Simulation summary

We ran DFT-PBEsol on BeZn₄Se₂Te₃ in R3m and found that its atomic volume is 25 Å³/atom.